Computed values

Calculations on tetragonal Ti$_{2}$CaPbO$_{6}$ in P4/mmm with DFT-PBE yield a volume of 12.1 Å³/atom.
Calculations on LaTe in Fm-3m (on the lattice of LaSe) with DFT (LDA) yield a DOS near E$_{F}$ (about ±0.2 eV) of 0.465 states/eV per atom, an average v$_{F}$ of 9.593 10⁵ m/s, a stiffness matrix element C11 of 369.2 GPa, a stiffness matrix element C12 of 25.99 GPa and a stiffness matrix element C44 of 0.18 GPa.